With PBEsol+SOC, we obtain for kutnohorite CaMnC$_{2}$O$_{6}$ a maximum spin magnetic moment on a single atom of 4.490 μB and a maximum absolute m$_{orb}$ over all atomic sites of 0.000 μB.
Calculations on an In-on-Ag substitution (In$_\text{Ag}$) in Sr$_{7}$Ag$_{3}$ in #186 (1 out of 12) with optPBE-vdW (remark: doubtful: it includes the strain energy of another functional's geometry) yield a substitution energy E$_{sub}$ of -0.05 eV.
With PET-OMat-S (machine-learned potential), we obtain for the (010) face of AuAg$_{5}$Zn$_{6}$ in #65 (6.6-Å-thick slab) a surface energy σ of 0.72 J/m².
With LDA, we obtain for the (111) face of Rb$_{2}$OsF$_{6}$ in #225 (14.9-Å-thick slab) a magnetization M of 0.22 μB per atom.
With HSE06, we obtain for a neutral Al antisite on the Sn site (Al$_\text{Sn}$) in Sr$_{3}$Al$_{2}$SnGe in #44 (supercell size: 35 atoms, reference: pure elements) (remark: doubtful: it includes the strain energy of another functional's geometry) a defect formation enthalpy ΔH$_{f}$ of 1.08 eV.
With rev-vdW-DF2, we obtain for the (11-20) surface of AuInBi in P63mc (6.7 Å film) a work function φ of 4.52 eV.
Calculations on a B-on-C substitution (B$_\text{C}$) (next to 3 Hf and 3 Zr) in Hf$_{3}$Zr$_{2}$C$_{2}$N$_{3}$ in #8 (1 out of 6) with HSE06 yield a N(E) within ~0.4 eV of E$_{F}$ of 0.207 states/eV per atom.
Calculations on the (10-11) surface of Sc6TeO12 in R-3 (11.8 Å film) with PBEsol yield an IP of 6.22 eV.
With PBEsol, we obtain for the (010) face of SrGaSb in #62 (9.7-Å-thick slab) an E$_{vac}$ − E$_{CBM}$ of 3.63 eV.
Calculations on a neutral Al antisite on the Ir site (Al$_\text{Ir}$) in LaIr$_{2}$Al$_{3}$ in #191 (36-atom host supercell) with vdW-DF yield a N(E) within ~0.4 eV of E$_{F}$ of 0.588 states/eV per atom.
Calculations on a Ni-on-Pt substitution (Ni$_\text{Pt}$) (next to 8 Al and 2 Cu) in RhPt$_{2}$CuAl$_{8}$ in #89 (1 out of 4) with r2SCAN yield a cell parameter a of 5.915 Å, a c-axis length of 5.246 Å, an average distance from the dopant site to its 10 nearest neighbors of 2.511 Å and a volumetric strain based on volume per atom of -1.684 %.
Calculations on the (11-20) face of CaZnSi in #194 (10.4-Å-thick slab) with SevenNet-0 (machine-learned potential) yield a surface energy σ of 0.97 J/m².
Calculations on Sn substituting for Al (next to 1 C and 3 N) in Al6C3N2 in R-3m (1 in 24) with r2SCAN+D3(BJ) (remark: doubtful) yield a total magnetization of the cell of 0.120 μB and a maximum spin magnetic moment on a single atom of 0.002 μB.
Calculations on the (001) face of Ag$_{8}$Cu in #2 (6.1-Å-thick slab) with r2SCAN yield a N(E) within ~0.2 eV of E$_{F}$ of 0.306 states/eV per atom.
Calculations on MgCd$_{6}$S$_{3}$Te$_{4}$ in #160 with HSE06 yield a theoretical largest gap near E$_{F}$ of 0.942 eV and a theoretical electronic gap between occupied and empty levels of 0.942 eV.
With PET-OMAD-S (machine-learned potential), we obtain for Sn$_{6}$Se$_{3}$S$_{2}$ in #12 a Voigt–Reuss–Hill shear modulus of 13.53 GPa, a VRH-averaged elastic modulus E of 36.69 GPa, a largest normal-mode wavenumber at the simulation cell's Brillouin-zone center of 215.4 cm-1, a Voigt-Reuss-Hill Poisson ratio ν$_{VRH}$ of 0.356, a longitudinal sound speed in the polycrystalline material of 3.151 km s⁻¹ and a v$_{t}$ (polycrystal) of 1.489 km s⁻¹.
Calculations on a neutral C interstitial in Zr3Co2Cu3 in P31m (24-atom cell) with HSE06 yield a N(E) within ~0.4 eV of E$_{F}$ of 0.547 states/eV per atom.
With HISS+SOC, we obtain for Ta$_{2}$Re$_{5}$ in #12 a N(E) within ~0.4 eV of E$_{F}$ of 0.492 states/eV per atom.
Calculations on Zn$_{6}$TeS$_{5}$ in #157 with LDA yield a hole conductivity effective mass (directional harmonic mean) of 0.381 m_e.
Calculations on Ni substituting for Al (site 1 of 2) in D022 NbAl3 in I4/mmm (1 in 27) with SCAN+rVV10 yield a N(E) within ~0.4 eV of E$_{F}$ of 0.344 states/eV per atom.
With r2SCAN, we obtain for Mg$_{2}$ZnSSe$_{2}$ in #36 a heat of formation of -1.31 eV per atom.
Calculations on YWN$_{3}$ in #40 with HSE06 yield a cell parameter a of 3.737 Å, a b lattice parameter of 14.52 Å, a c-axis length of 5.422 Å, a density ρ of 7.105 g/cm3, an average nearest-neighbour interatomic distance of 1.940 Å and a smallest interatomic separation of 1.785 Å.
With HSEsol, we obtain for a 2D slab of manganese disulfide an E$_{vac}$ − E$_{CBM}$ of 5.26 eV.
With PBEsol, we obtain for a Fe-on-Ti substitution (Fe$_\text{Ti}$) in ordered inverse spinel magnesium orthotitanate (1 out of 4) a total magnetization of the cell of 2 μB and a maximum spin magnetic moment on a single atom of 1.755 μB.
Calculations on the (10-10) face of Nb$_{2}$Mn$_{3}$Al in #194 (4.2-Å-thick slab) with PBEsol yield an average nearest-neighbour interatomic distance of 2.368 Å, a film thickness (nucleus to nucleus) of 3.195 Å and a smallest interatomic separation of 2.059 Å.
Calculations on a neutral vacant Ni site (Va$_\text{Ni}$) (next to 2 Fe, 2 Mn and 8 Ni) in MnFeNi$_{6}$ in #123 (supercell size: 32 atoms, reference: pure elements) with PBEsol yield a defect formation enthalpy ΔH$_{f}$ of 1.99 eV.
Calculations on Ti$_{4}$GaC$_{2}$As in #187 with SevenNet-0 (machine-learned potential) yield a lowest optical phonon frequency at Γ (imaginary shown as negative) of 83.43 cm-1.
Calculations on an As-on-Sb substitution (As$_\text{Sb}$) in Cs$_{2}$K$_{2}$ZnSb$_{2}$ in #166 (1 out of 8) with HSE06 yield a theoretical largest gap near E$_{F}$ of 1.450 eV and a theoretical electronic gap between occupied and empty levels of 1.450 eV.
With r2SCAN, we obtain for the (110) face of strontium stannate in #63 (9.2-Å-thick slab) an E$_{vac}$ − E$_{CBM}$ of 2.88 eV.
Calculations on a film with its surfaces parallel to the (11-20) planes of ScMoC$_{2}$ (film thickness ~8 Å, plane indexed on the ordered lattice) with r2SCAN yield a N(E) within ~0.2 eV of E$_{F}$ of 0.547 states/eV per atom.
With MACE-MPA-0 (machine-learned potential), we obtain for a Bi-on-Au substitution (Bi$_\text{Au}$) in delta-AuSn (1 out of 16) a substitution energy E$_{sub}$ of 1.10 eV.
Calculations on a neutral vacant Mo site (Va$_\text{Mo}$) (site 1 of 4) in Mo$_{4}$SSe$_{2}$Te$_{5}$ in #156 (supercell size: 36 atoms, reference: pure elements) with rVV10 yield a defect formation enthalpy ΔH$_{f}$ of 2.99 eV.